Q: What does r²SCAN+rVV10 give for NaWS<sub>4</sub> [P2, #3]?
A: The density is 4.16 g/cm³, the energy above competing phases is 55 meV/atom and the cohesive energy is 4.40 eV/atom.

Task: estimate the r²SCAN+D4 result for BiMoO4Cl [P21/m].
Answer: density 5.97 g/cm³

Task: estimate the r2SCAN result for scandium(III) selenide (Sc<sub>2</sub>Se<sub>3</sub>) [Fddd, #70].
Answer: density 4.48 g/cm³, energy above competing phases -100 meV/atom and cohesive energy 5.10 eV/atom
When it is measured, the density is 4.55 g/cm³ (Sc2S3 type, orthorhombic, 298 K) and the cohesive energy is 4.91 eV per atom (heats of formation).

Task: estimate the r2SCAN result for Pa<sub>3</sub>AsN<sub>4</sub> [P4/mmm, #123].
Answer: density 10.59 g/cm³, energy above competing phases -66 meV/atom and cohesive energy 7.05 eV/atom

Q: What does r²SCAN+rVV10 give for Ca<sub>6</sub>Sn<sub>13</sub>Te<sub>20</sub> [P4/mmm, #123]?
A: The density is 5.73 g/cm³, the energy above competing phases is 38 meV/atom, the cohesive energy is 3.53 eV/atom and the states at Fermi level is 0.26 per eV per atom.

Q: What does r2SCAN give for ZrPtSi [Pnma]?
A: The density is 10.64 g/cm³, the energy above competing phases is -119 meV/atom, the cohesive energy is 6.57 eV/atom and the states at Fermi level is 0.08 per eV per atom.

Q: What does r²SCAN+rVV10 give for Ac<sub>2</sub>CoSi [R3m, #160]?
A: The density is 7.53 g/cm³, the energy above competing phases is 74 meV/atom, the cohesive energy is 4.71 eV/atom and the states at Fermi level is 0.68 per eV per atom.

Task: estimate the r2SCAN result for Ta<sub>3</sub>C<sub>2</sub>As<sub>2</sub> [R-3m, #166].
Answer: density 11.89 g/cm³, cohesive energy 6.86 eV/atom and states at Fermi level 0.63 per eV per atom